Compound & System & Theory & Remark & Ga 1s XPS binding energy shift (initial-state approximation) referenced to the mean of all Ga sites in the defect-free film [eV] & Initial-state Ga 1s core-level binding energy shift relative to the same atom in the defect-free structure [eV] \\
\hline
InGaZnO$_{4}$ in a low-density amorphous state at 5.24 g/cm³ & Ga atom (neighbours O at 1.83, 1.84 and 1.95 Å; H at 1.59 Å; nearest metal Ga at 3.04 Å; 1.59 Å from the defect) at an O vacancy holding two H (charge +2; as one H on metal and a hydroxyl; the missing O was bonded to 2 Ga and 1 Zn; nearest metals Ga at 1.8 Å, Zn at 2.0 Å, Ga at 2.7 Å, Zn at 3.1 Å and Zn at 3.6 Å) & DFT-r2SCAN & not checked against measurements; a learned potential made the glass; without the cell's charged background, about 0.2 eV higher per unit of positive charge; with the core hole its sign may differ & 0.44 & 0.38 \\